Simulation summary

When Sc2MoAl2Ga (C2/m, no. 12) (under +1.8% shear between [010] and [100]) is calculated with DFT (r2SCAN) (remark: without LO-TO splitting), the maximum zone-center phonon frequency (no LO-TO splitting) is 428 1/cm. We ran optB86b-vdW on Cu2HgPbS4 (I-42m, no. 121) (biaxial ε_∥ = +2%, (001) plane) and found that its average DOS within approximately ±0.2 eV of the Fermi level is 0.331 states/eV per atom, its strain energy is 2.544 meV per atom and its average in-plane stress (σ_xx + σ_yy)/2 (tensile > 0) is 0.947 GPa. When Co2NiAl (P4/mmm, no. 123) is calculated with mBEEF, the net spin moment is 0.74 μ_B/atom. We ran DFT (r2SCAN) on CaIrO3-type MgGeO3 (biaxial ε_∥ = +1%, (010) plane) and found that its unit cell dimension a is 2.838 Å, its b is 9.303 Å, its unit-cell edge length c is 7.000 Å, its crystallographic density D_x is 5.210 g cm⁻³, its mean nearest-neighbour distance is 1.937 Å and its minimum distance from Ge to its nearest neighbors is 1.912 Å. Experimentally, unstrained MgGeO3 (ilmenite, R-3) has a density of 4.97 g/cm³. We ran hybrid DFT (HSE06) on In2Ga2AlSb5 (I-4m2, no. 119) and found that its m_e* is 0.04 mₑ. We ran DFT (PBEsol) on PtAg5 (P-62m, no. 189) and found that its ρλ perpendicular to the c-axis is 10.04 10⁻¹⁶ Ω m², its c-axis resistivity scaling figure of merit (ρ_0λ) is 10.89 10⁻¹⁶ Ω m², its isotropic Poisson ratio (VRH) is 0.368, its polycrystalline longitudinal elastic wave velocity v_l is 3.954 km s⁻¹, its polycrystalline transverse sound velocity is 1.807 km s⁻¹ and its θ_D from elastic constants is 239.1 K. When Ba4Pt2ZnCuSb4 (Imm2) (-1% uniaxial strain along [001]) is calculated with PET-OMat-S (machine-learned potential), the strain energy is 0.604 meV per atom and the axial stress under uniaxial loading (tensile positive) is -0.585 GPa. When GaBiS4 (Cmmm, no. 65) is calculated with SevenNet-l3i5 (machine-learned potential) (remark: without LO-TO splitting), the maximum zone-center phonon frequency (no LO-TO splitting) is 314 1/cm. When CaSn2 (P-3m1, no. 164) is calculated with DFT (PBEsol), the Hill-averaged shear modulus G_H is 16.86 GPa, the E_Hill is 44.32 GPa, the C11 is 76.01 GPa, the C12 is 36.12 GPa, the C13 is 26.73 GPa and the C33 is 44.58 GPa. We ran MS1 on Na2HfTeO6 (R-3) and found that its ΔE_f is -2.20 eV atom⁻¹. We ran hybrid DFT (HSE06) on BeMg3S4 (P-43m, no. 215) and found that its calculated energy gap is 4.62 eV. We ran DFT (LDA) on SnPbGeCSi8 (P1) and found that its average DOS within approximately ±0.4 eV of the Fermi level is 0.130 states/eV per atom.